Calculated properties

With r2SCAN, we obtain for monoclinic IrPuCsO6 in #12 a local magnetic moment on Ir of -0.36 μ_B.
With r2SCAN, we obtain for orthorhombic FeMg14Y in #38 a local magnetic moment on Y of -0.14 μ_B and a local magnetic moment on Fe of 3.04 μ_B.
Calculations on cubic CrMn2Si in #225 with r2SCAN yield a local magnetic moment on Mn of 3.52 μ_B and a local magnetic moment on Cr of -3.03 μ_B.
With r2SCAN, we obtain for monoclinic PuAgNaS3 in #11 a local magnetic moment on Ag of -0.04 μ_B and a local magnetic moment on Pu of 4.06 μ_B.
Calculations on orthorhombic PuNaO3 in #62 with r2SCAN yield a local magnetic moment on Pu of 2.75 μ_B.
With r2SCAN, we obtain for tetragonal Mo4V5Ti in #123 a local magnetic moment on Ti of 0.15 μ_B.
With r²SCAN+rVV10, we obtain for rhombohedral GdEuSe2 in #166 a local magnetic moment on Eu of -6.81 μ_B and a local magnetic moment on Gd of 7.05 μ_B.
Calculations on trigonal PuYCsI6 in #149 with r²SCAN+rVV10 yield a local magnetic moment on Y of 0.07 μ_B and a local magnetic moment on Pu of 5.57 μ_B.